First-principles data

ordered SrAg2Sn0.5Ge1.5 (No. 115), neutral antisite Ge on the Ag sublattice (Ge_Ag) (site 3 of 3), 30-atom cell, from the pure elements; r2SCAN+D3(BJ) (remark: doubtful); E_form 0.10 eV
Ba2N6BrCl (Pm); r2SCAN; formation energy -1.06 eV per atom
intermetallic La2PdZn (No. 11), Al-on-Zn substitution (Al_Zn), 1 in 8; PBEsol; substitution energy E_sub 0.01 eV
MnFeCo6Ga4 (I4/mmm); PET-OMat-S (machine-learned potential); volume 11.9 Å³ per atom
scandium iodide (No. 148), freestanding sheet, 1 layer; rVV10; VBM depth below vacuum 6.24 eV
Rh6Al2B (Fm-3m), (111) surface, 4.5 Å film; HSE06; work function φ 4.80 eV
Au4Si (gold silicide) (No. 121), (110) surface plane, 15.9 Å film; HSE06 (remark: doubtful: it includes the strain energy of another functional's geometry); specific surface energy 0.88 J/m^2
intermetallic Sc2Pt7RhIn6 (No. 6); HSEsol (remark: doubtful: the cells may differ in a second way, such as a distortion that only some of them made, so their differences needn't come from the stated change); density of electronic states g(E) within roughly 0.4 eV on either side of the Fermi level 0.306 states/eV per atom
Zr5Ge3N (P63/mcm), neutral N vacancy, 36-atom cell; r2SCAN; density of electronic states g(E) within roughly 0.4 eV on either side of the Fermi level 0.449 states/eV per atom
intermetallic Ti4Mo3 (No. 12); r2SCAN-L; density of electronic states g(E) within roughly 0.4 eV on either side of the Fermi level 1.482 states/eV per atom
TbSeO3Cl (No. 62), (010) surface plane, 7.0 Å film; PBEsol; VBM depth below vacuum 5.25 eV
intermetallic Mo5Ir4Rh (No. 123), W-on-Mo substitution (W_Mo) (site 2 of 3), 20% W; PBEsol+SOC; density of electronic states g(E) within roughly 0.4 eV on either side of the Fermi level 0.623 states/eV per atom
intermetallic BaMgAg (No. 139), (100) surface plane, 9.4 Å film; HSE06; work function φ 2.62 eV
ordered Ga0.5Al0.5P0.25Sb0.5As0.25 (No. 25); GAM; polycrystalline longitudinal sound velocity 4.864 km s⁻¹; polycrystalline transverse sound velocity 2.926 km s⁻¹; θD from elastic constants 322.9 K
ordered In0.2Ga0.2Al0.6Sb (No. 44), (010) surface plane, 8.8 Å film; HSE06; computed Eg (direct) 1.331 eV
barium hexaboride (No. 221), (311) surface plane, 3.8 Å film; HSE06; computed energy gap 0.20 eV